DFT results

We ran HSE06-D3(BJ)//r²SCAN+rVV10 on the reaction BH3(g) → BH2* + H* (dissociative adsorption) at the two atoms of one dimer (bare Ge and bare Ge) on clean Ge₀.₈₇₅Sn₀.₁₂₅(001)-(2×1), coherently strained to the Ge lattice constant (−1.9%) (slab model with a 2.56 nm² lateral cell) (remark: not checked against measurements; one random arrangement of the alloy; other bonds change too) and found that its energy of the product relative to the separated reactants is -1.40 eV.
When an O atom (bonded to 2 Ga and 1 Zn; 3.91 Å from the defect) at an O vacancy (charge +2; the missing O was bonded to 2 Ga and 1 Zn; nearest metals Zn at 1.9 Å, Ga at 2.1 Å, Ga at 2.7 Å, In at 3.6 Å and Ga at 3.8 Å) in amorphous InGaZnO4 is calculated with HSE06 on r²SCAN geometries (remark: such values missed their lab check; a learned potential made the glass; includes a lasting rearrangement of the glass), the NQCC C_Q for ¹⁷O is 4.80 MHz.
We ran a collision-limit estimate on r²SCAN-D4//PBE0-D3(BJ) on the gas-phase reaction AlMe → Al + Me (remark: not checked against measurements) and found that its maximum possible log10 k∞ at 200 °C, k∞ in s⁻¹ is -14.4, its maximum possible log10 k∞ at 300 °C, k∞ in s⁻¹ is -9.0 and its maximum possible log10 k∞ at 400 °C, k∞ in s⁻¹ is -5.3.
We ran transition-state theory on ωB97M-V//r²SCAN+rVV10 on the reaction SbH3(g) → SbH2* + H* (dissociative adsorption; SbH2 goes to the Ge atom and H to the Si atom) at the two atoms of one dimer (bare Si and bare Ge) on Si(001)-(2×1) with all other surface sites capped by H (slab model with a 2.36 nm² lateral cell) (remark: r2SCAN+rVV10 missed its lab check on barriers) and found that its log10 of the rate constant in s⁻¹ from the adsorbed state at 800 °C is 9.7 and its log10 of the rate constant in s⁻¹ from the adsorbed state at 1000 °C is 10.1.